1. MnGaGe (space group I4/mmm): DFT-r2SCAN lattice parameter along the a axis 4.008 Å, cell parameter along the c axis 11.78 Å, mass density 6.926 g/cm3, average nearest-neighbor distance 2.530 Å, shortest nearest-neighbor distance 2.488 Å
2. Cs2AgRhF6 (space group Fm-3m): DFT-r2SCAN me* 0.97 m₀
3. ScIn7N8 (space group C2/m), C substituting for N (site 1 of 4), 1 in 16: DFT-HSE06 (remark: doubtful) total spin magnetic moment of the cell 0.999 μ_B
4. CaMgBi (space group I4/mmm), (100) surface, 4.5 Å film: HSEsol theoretical E_gap 0.50 eV
5. SrPbHf2O6 (space group Cm): SevenNet-l3i5 (machine-learned potential) bulk modulus B0 101 GPa
6. CuAlSeTe(010) surface (space group Cc), 8.2 Å thick layer: WC (remark: doubtful: it includes the strain energy of another functional's geometry) surface energy per unit area 0.48 J m-2
7. In5As3S3 (space group Pm): TPSSh theoretical width of the largest electronic gap close to EF 0.934 eV, theoretical energy separation between the highest filled and lowest empty states 0.934 eV
8. MgNi6AsP3 (space group Amm2): DFT-PBEsol ΔEf -0.55 eV/atom
9. YB6 (yttrium hexaboride) (space group Pm-3m), Pb_Y center, 1 out of 8: DFT (LDA) (remark: doubtful: it includes the strain energy of another functional's geometry) energy of substitution 4.56 eV
10. VWPd4 (space group P4/mmm): r2SCAN+rVV10 (remark: doubtful: it includes the strain energy of another functional's geometry) ΔEf -0.14 eV/atom
11. Y2Ir3Ga (space group R-3m), Ga_Ir (q = 0) center, 24-atom supercell, elemental reference states: r2SCAN+D3(BJ)-ATM E_f 0.39 eV
12. Cs2ZnSnTe2Se2 (space group C2): DFT-HSE06 V/N 36.7 Å3/atom